Calculated properties

Compound  System  Theory  Remark  Zr 3d5/2 BE (vs. E_vac of the adsorbate-free surface, one-point calibration to experiment) [eV]
hydroxylated monoclinic ZrO2(-111), with 4.5 bridging OH per nm²  surface Zr atom (bonded to 6 O, and to Cl of the adsorbate; 1.5 Å below the adsorbate-free surface's top heavy atom; one of 2 alike) beside intact adsorbed AlCl3, coverage 0.75 per nm²  r²SCAN ΔSCF on r²SCAN+rVV10 geometries  its lab check passed, but had no case like this; its calibration, in a metal, may not carry over; a bond of the surface opens; less sure for a transition metal in a compound  186.16